* hafnium-doped P6₃mc GaN with 1.39% substitution on the gallium sublattice (6.1×10²⁰ dopant atoms/cm³), neutral dopants in a periodic supercell, undoped r2SCAN lattice parameters, without SOC: DFT-r2SCAN (remark: not checked against measurements) Fermi level position above the CBM 0.952 eV
* (CH3)3CN-elimination step of adsorbed Mo((CH3)3CN)2(N(CH3)2)2 on Mo(110) at an Zn areal density of 14.3 nm⁻², yielding Mo((CH3)3CN)(N(CH3)2)2* and (CH3)3CN*, 1.75 nm² surface supercell: rev-vdW-DF2 (remark: this method missed its lab check on clean surfaces' barriers; it binds differently on the clean surface) transition-state energy relative to that on the clean surface, both referenced to the gas phase 5.14 eV
* an extra Ni atom in fluorosilicate glass (SiOF) with 7% F, charge 0, mean over cells: r2SCAN+rVV10 on r2SCAN geometries (remark: not checked against measurements; the glass is a bond-switching model) E_m (10 Å, from lowest-energy site) 1.16 eV
* gaseous Ge(OH)(OtBu), name: (tert-butoxo)(hydroxo)germanium: G0W0@ωB97X-D3(BJ)//ωB97X-D3(BJ) (remark: not checked against measurements) IE of occupied level 15, numbered from the top with degenerate levels merged 22.6 eV, IE of occupied level 16, numbered from the top with degenerate levels merged 25.0 eV, IE of occupied level 17, numbered from the top with degenerate levels merged 30.3 eV
* uncovered (110) surface of GeO2 with the rutile structure, ordered monolayer of the sulfonic acid C10H5F17O3S (R-SO3H → RSO3* + H*, R = 1H,1H,2H,2H-perfluorodecyl, H* on a surface anion), molecular coverage 3.74 nm⁻², 2 per periodic cell: rev-vdW-DF2 (remark: not checked against measurements; sensitive to the slab's thickness) monolayer formation energy per molecule from the uncoated substrate and the vapor (negative values favorable) -2.56 eV, area-normalised energy of reaction between the uncoated substrate and the vapour (negative when exothermic) -9.6 eV/nm²
* Co in Fm-3m, Ag on Co's site: DFT-PBEsol local moment of the impurity atom 0.1 μB, change in total magnetic moment due to the defect -2.0 μB
* bare Al(111), F atom (in F3S, which has no bond to the surface; bonded to S; F-S 1.58 Å; one of 2 alike) of reacted SF6 (split into F3S (with no bond to the surface) and 3 × F (on Al)), coverage 0.91 per nm²: r2SCAN on r2SCAN+rVV10 geometries (remark: other products may be lower) F Bader charge (ground state) -0.67 e, spread of the F 1s initial-state shifts across like atoms (highest minus lowest) 0.05 eV
* bare Ru(0001), band of the W-C stretch of C bonded to O and W (2 modes per cell) at the reacting site before the step W(CO)5* → W(CO)4* + CO* (earlier: W(CO)6 dissociates at its bond to CO), 1.0 nm² cell: r2SCAN+rVV10 (remark: not checked against measurements) absolute IR intensity A per cell (E-field perpendicular to the surface) 5.8 km/mol
* ferroelectric orthorhombic HfO2, N_O–Si_Hf complex, charge +3, at a 3-fold site of O, C1 symmetry, atom: the defect's N, with 2 O and 1 Si as neighbours: DFT-r2SCAN on-site IFC along the stiffest principal axis (rest of the lattice fixed) 33.1 eV/Å², middle eigenvalue of the on-site force-constant matrix with all other atoms held fixed 18.8 eV/Å², self-force constant along the softest principal axis with the rest of the lattice frozen 15.9 eV/Å²
* aqueous Cd-Te scission with HBr as the etching species (Cd(OH)(H2O)2-TeH cluster for CdTe), 1 M pre-complexed etchant, +3 explicit H2O, new metal-ligand bond forms first: r2SCAN-D4/SMD//B3LYP-D4 (remark: this method missed its lab check; the change with temperature is unreliable; the metal has fewer neighbors than in many solids, so may react far more easily than its film; the metal may hold too few waters; ωB97M-V's barriers on metals are below measured ones) log10 of the Eyring rate constant per bond (s⁻¹) at 80 °C and 1 M preassociated etchant 5.1
* B4 ZnO, Ag_Zn–Li_i complex, charge +1, spin 1/2, about Cs symmetry, nucleus: Zn with 4 O at 1.94 to 2.03 Å, 2.79 Å from the atom with the most spin: DFT-HSE06 (remark: the isotropic part lacks core polarization) ⁶⁷Zn HFC tensor eigenvalue of least magnitude -8.46 MHz, zinc-67 hyperfine interaction along the principal axis of intermediate coupling strength -10.1 MHz, largest-magnitude principal value of the ⁶⁷Zn hyperfine tensor -12.9 MHz
* amorphous oxide of In and Ga in the atomic ratio 2:1, O atom (bonded to 3 In and 1 Ga at 2.12 to 2.34 Å), pristine structure from quench run 3: r2SCAN with semicore states (remark: such values missed their lab check; a learned potential made the glass) electric quadrupole coupling constant C_Q of the O-17 nucleus -1.27 MHz
* diamond cubic Si in Fd-3m, Zn on Si's site next to interstitial Co, charge -1, spin 1, about C3v symmetry, nucleus: Si with 4 Si at 2.36 to 2.39 Å and 1 Co at 2.78 Å, 2.78 Å from the atom with the most spin, mean of 3 alike: DFT-HSE06 (remark: the isotropic part lacks core polarization) A_iso(²⁹Si) -11.9 MHz, axial component b of the ²⁹Si hyperfine tensor (A∥ = a + 2b) -0.60 MHz
* As on Ga's site with added H near the interface of Al2O3 on cation-terminated In0.5Ga0.5As(001), 0.6 Å inside In0.5Ga0.5As from interface 1, the cation-terminated top In0.5Ga0.5As (001) surface capped by Al2O3: DFT-r2SCAN (remark: one site in one model; one charge is only metastable; the passivant doesn't stay bonded at the defect; includes a wider rearrangement of the stack; the same calculation in HSE06 missed its lab check) ε(+3/+1) − E_VBM, In0.5Ga0.5As -0.36 eV, ε(+2/+1) − E_VBM, In0.5Ga0.5As -0.77 eV, ε(+1/0) − E_VBM, In0.5Ga0.5As 0.73 eV
* hydroxylated anatase TiO2(001), with 4.7 terminal OH per nm², C atom (in C4H11O3Ti; bonded to 2 H, O and C; one of 2 alike) of the adsorbed product of the step O-Ti(OEt)3* + H2O → O-Ti(OH)(OEt)2* + EtOH (earlier: Ti(OEt)4 monomer binds at O-H and loses OEt as EtOH), coverage 0.78 per nm²: r2SCAN on r2SCAN+rVV10 geometries (remark: the real surface's full reconstruction is left out; the product may have lower forms) C Bader charge (ground state) 0.58 e, Bader charge of C with the core hole (hole charge included) -0.53 e, adsorbate's uptake of Bader electrons in response to core ionisation (overstates the charge transfer) 0.18
* (101) surface of α-cristobalite SiO2 with 4.9 Q³ silanols/nm², band of the bend of OH bonded to Si (one mode per cell) at the reacting site after the step Hf-O-H* + Hf(NMe2)4 → Hf-O-Hf(NMe2)3* + HNMe2 (earlier: HfCl4 binds at O-H and loses Cl as HCl, then H2O replaces the grafted group's Cl with OH, releasing HCl (three times)), 1.6 nm² supercell: rev-vdW-DF2 (remark: not checked against measurements; the product may have lower forms) absolute IR intensity A per cell (E-field perpendicular to the surface) 11 km/mol
* amorphous phase of In-Ga-Zn-O with 1:1:2 cation stoichiometry, O atom (bonded to 1 In, 1 Ga and 2 Zn; 3.01 Å from the defect) at interstitial H (charge -1; as a hydroxyl; nearest metals Zn at 2.4 Å, Zn at 2.5 Å, Zn at 2.6 Å, Zn at 2.7 Å and In at 2.8 Å): LAK on r2SCAN geometries (remark: such values missed their lab check; a learned potential made the glass; it may ionize in a larger cell; metals trap two of the electrons, and in HSE06 such forms are almost never as stable as charge +1; the sign means little, as η is near 1) electric quadrupole coupling constant C_Q of the O-17 nucleus -2.05 MHz
* Co(CO)3(NO)* → Co(CO)3* + NO* step on Si-terminated CoSi2(111) already holding 5.4 CH3* per nm², 1.12 nm² surface supercell: RPBE//rev-vdW-DF2 (remark: the surface itself rearranges; the reactant is unbound in this method, so this means little) transition-state energy relative to the adsorbed reactant 0.44 eV
* F-43m CdTe containing 4.5×10²⁰ cm⁻³ of In_Cd defects (3.12% of Cd sites), periodic dopant array, charge state q = 0, cell fixed to the undoped r2SCAN+rVV10 lattice, no SOC: TASK on r2SCAN geometries (remark: not checked against measurements; its carriers are neither clearly free nor bound) calculated mean energy of the majority-spin In s level in the gap above the valence band edge 1.82 eV, calculated minimum energy of the majority-spin In s impurity band in the band gap, measured from the valence-band edge 1.74 eV, calculated top of the majority-spin In s level in the gap above the valence band edge 1.87 eV, majority-spin in-gap In s level occupation 99 %, In projection of the majority-spin In s-like in-gap band 27 %
* reaction Ti(CH3CH(CH3)O)4* → Ti(CH3CH(CH3)O)3(CH3C(CH3)O)* + H* on Si-terminated C54-TiSi2(111) precovered with 2.8 CH3CH(CH3)O per nm², 1.82 nm² surface supercell: optB88-vdW//rev-vdW-DF2 (remark: the same calculation in rev-vdW-DF2 missed its lab check on clean surfaces' barriers; the surface itself rearranges; the search may have missed a lower arrangement of the layer) transition-state energy relative to the adsorbed reactant 1.66 eV, E_TS − E(gas-phase reactant) 0.27 eV
* Mo1 Si2 in I4/mmm, Be_i: RPBE on r2SCAN geometries (remark: not checked against measurements; may not be converged with the cell's size) dissolution energy of Be, referenced to bulk Be 1.95 eV
* reaction Ge(OH)3-GeH3 + NH2O⁻ (Ge-Ge cleavage, aqueous, Ge cluster model), 3 extra explicit H2O, [etchant] = 1 M, associative pathway: ωB97M-V/C-PCM//B3LYP-D4 (remark: this method missed its lab check) Gibbs free energy of the reactant complex relative to the separated reactants at 25 °C -20.9 kJ/mol, Gibbs free energy of the first transition state (Ge-O bond formation) relative to the separated reactants at 25 °C 5.3 kJ/mol, G_rel of the 1st intermediate (adduct, T = 25 °C, referenced to separated reactants) -15.8 kJ/mol, Gibbs free energy of TS2 (Ge–Ge bond cleavage) relative to the separated reactants at 25 °C 47.3 kJ/mol, ΔG(IM2) relative to isolated reactants (bond cleaved, new group on central atom, T = 25 °C) 34.3 kJ/mol, Gibbs free energy change at 25 °C from the isolated reactants to the third transition state (transfer of hydrogen) 53.5 kJ/mol
* rhombohedral YOF in R-3m, Se_F: r2SCAN with HSE06 band edges (remark: a further charge may be stable; this method missed its lab check) highest stable charge q 5 e, minimum stable charge state -1 e
* gaseous SiCl2(C2H4), name: dichloro(ethylene)silicon: binary-encounter-Bethe (BEB) theory on G0W0 levels//ωB97X-D3(BJ) (remark: not checked against measurements) total electron-impact ionization cross section Q_ion(70 eV) 15.3 Å², total electron-impact ionization cross section Q_ion(100 eV) 14.6 Å², total electron-impact ionization cross section Q_ion(200 eV) 11.2 Å², total electron-impact ionization cross section Q_ion(500 eV) 6.42 Å², total electron-impact ionization cross section Q_ion(1000 eV) 3.84 Å²